Calculated properties

| Crystal | Symmetry | Case | Functional | Remark | Substitution energy E_sub [eV] |
|---|---|---|---|---|---|
| Au2Ag7 | P-62m | platinum atom occupying a silver lattice site (Pt_Ag) (11-fold site), on 1 of 21 sublattice sites | HSE06 hybrid DFT | - | -0.14 |
| Hf3Si2 | P4/mbm | lead atom occupying a silicon lattice site (Pb_Si), on 1 of 12 sublattice sites | HSE06 hybrid DFT | - | 2.62 |
| LaTiAlGe2 | I-4m2 | molybdenum atom occupying a titanium lattice site (Mo_Ti), on 1 of 5 sublattice sites | SevenNet-0 (machine-learned potential) | - | 0.70 |
| CaZrCu2 | P4/mmm | titanium atom occupying a zirconium lattice site (Ti_Zr), on 1 of 8 sublattice sites | DFT (PBEsol) | - | 0.26 |
| RbLiMoO4 | Cc | zinc atom occupying a lithium lattice site (Zn_Li), on 1 of 4 sublattice sites | r2SCAN meta-GGA | - | 3.29 |
| TiAl3-type Pd3In | I4/mmm | lithium atom occupying an indium lattice site (Li_In), on 1 of 8 sublattice sites | rMS-RPBEl | doubtful: it includes the strain energy of another functional's geometry | 1.26 |
| SnPt2Se6 | - | indium atom occupying a tin lattice site (In_Sn) in a sheet, on 1 of 4 sublattice sites | r2SCAN meta-GGA | - | 0.65 |
| skippenite (Bi2Se2Te) | R-3m | germanium atom occupying a selenium lattice site (Ge_Se), on 1 of 14 sublattice sites | r2SCAN+rVV10 | - | 2.26 |
| LiTaO3 | Cmcm | bromine atom occupying an oxygen lattice site (Br_O) (next to 2 Li and 1 Ta), on 1 of 18 sublattice sites | DFT (PBEsol) | - | 3.86 |
| W3O8 | P2/c | niobium atom occupying a tungsten lattice site (Nb_W) (site 1 of 2), on 1 of 12 sublattice sites | r2SCAN+D3(BJ)-ATM | - | -2.54 |
| HfZr4TiN6 | P3m1 | molybdenum atom occupying a zirconium lattice site (Mo_Zr) (site 1 of 4), on 1 of 16 sublattice sites | DFT (PBEsol) | - | 3.16 |
| Si4CGe3 | Pmm2 | Sn substituting for C, 1 in 4 | PET-OMAD-S (machine-learned potential) | - | -0.65 |
| LuH3 | P-3c1 | zirconium atom occupying a lutetium lattice site (Zr_Lu), on 1 of 6 sublattice sites | r2SCAN+D3(BJ)-ATM+SOC | - | 1.00 |
| epsilon-Fe2N-type W2C | - | magnesium atom occupying a tungsten lattice site (Mg_W), on 1 of 18 sublattice sites | rev-vdW-DF2 | doubtful: it includes the strain energy of another functional's geometry | 0.13 |
| SrMoO4 | P2_1/c | vanadium atom occupying a molybdenum lattice site, on 1 of 4 sublattice sites | MS-B86bl | doubtful: it includes the strain energy of another functional's geometry | 0.99 |
| Sn2Si5 | C2/m | Bi substituting for Si (site 2 of 5), 1 in 30 | DFT-LDA | doubtful: it includes the strain energy of another functional's geometry | 0.63 |
| B2 PdCu | - | iridium atom occupying a copper lattice site (Ir_Cu), on 1 of 16 sublattice sites | PET-OMat-S (machine-learned potential) | - | 1.30 |
| rock-salt InP | - | nickel atom occupying an indium lattice site (Ni_In), on 1 of 16 sublattice sites | optB86b-vdW | doubtful: it includes the strain energy of another functional's geometry | 0.07 |
| SrAg2Te2 | I4/mmm | selenium atom occupying a tellurium lattice site (Se_Te), on 1 of 18 sublattice sites | PET-OMAD-S (machine-learned potential) | - | -0.28 |
| alpha-NbPd3 | - | strontium atom occupying a niobium lattice site (Sr_Nb), on 1 of 9 sublattice sites | mBEEF | doubtful: it includes the strain energy of another functional's geometry | 1.04 |
| wolframite-type MgWO4 | P2/c | lanthanum atom occupying a tungsten lattice site (La_W), on 1 of 8 sublattice sites | r2SCAN meta-GGA | doubtful: the cell isn't fully relaxed | 5.23 |
| Y2Ni3TiGe4 | P-4m2 | manganese atom occupying a nickel lattice site (Mn_Ni) (8-fold site), on 1 of 12 sublattice sites | SevenNet-l3i5 (machine-learned potential) | - | 0.64 |
| chalcopyrite CdGeAs2 | - | tin atom occupying a cadmium lattice site (Sn_Cd), on 1 of 8 sublattice sites | DFT-LDA | doubtful: it includes the strain energy of another functional's geometry | 0.96 |
| SrY3Zn4 | P4/mmm | Ba substituting for Sr, 1 in 4 | WC | doubtful: it includes the strain energy of another functional's geometry | 0.42 |